Computed values

HSE12s gives AgY3Mg2 (space group P4/mmm, No. 123) a DOS near EF (about ±0.4 eV) of 0.763 states/eV per atom.

WC predicts that V_{La}× in Cu4LaAsP2 (space group P4/nmm, No. 129) (32-atom supercell) has a DOS near EF (about ±0.4 eV) of 0.281 states/eV per atom.

r2SCAN predicts that Ga_{Si} (9-fold site) in MoNbSi (space group P31m, No. 157) (1 of 9 replaced) has a DOS near EF (about ±0.4 eV) of 0.450 states/eV per atom.

SCAN predicts that Pt2TeSe (space group P-6m2, No. 187) has a DOS near EF (about ±0.4 eV) of 0.537 states/eV per atom.

BEEF-vdW gives Pt3Ir (space group Pm-3m, No. 221) a DOS near EF (about ±0.4 eV) of 1.439 states/eV per atom.

r2SCAN predicts that Mn_{Sn} in SnSc3O (space group C2/m, No. 12) (1 of 6 replaced) has a DOS near EF (about ±0.4 eV) of 0.720 states/eV per atom, a spin polarization P close to the Fermi level of 5.11 %, a total magnetic moment per cell of 1.175 μ_B and a largest single-site spin moment (m_max) of 3.652 μ_B.

r2SCAN+D3(BJ) gives Cr_{Mo} (site 1 of 2) in V2Mo2S7Se (space group P3m1, No. 156) (1 of 6 replaced) a DOS near EF (about ±0.4 eV) of 0.154 states/eV per atom, a spin polarization P close to the Fermi level of -42.31 %, a total magnetic moment per cell of 5.972 μ_B and a largest single-site spin moment (m_max) of 1.528 μ_B.

Measurements on AlMnGe (P4/nmm) find an ordered moment of 1.7 μB (Cu2Sb type, for Mn, M(I) site). r2SCAN predicts that C38-type AlMnGe has a DOS near EF (about ±0.4 eV) of 0.357 states/eV per atom, a spin polarization P close to the Fermi level of 27.25 % and a largest single-site spin moment (m_max) of 2.383 μ_B.

r2SCAN+SOC gives L12 Co3V a DOS near EF (about ±0.4 eV) of 0.793 states/eV per atom.

LDA predicts that ZrTaC2 (space group R-3m) has a DOS near EF (about ±0.4 eV) of 0.275 states/eV per atom.

HSE06 gives Zr4Hf16C15N (space group Cm, No. 8) a DOS near EF (about ±0.4 eV) of 0.234 states/eV per atom.

HSE06 predicts that Hf_{Ta} in In2TaTi3 (space group P4/mmm, No. 123) (1 of 4 replaced) has a DOS near EF (about ±0.4 eV) of 0.577 states/eV per atom.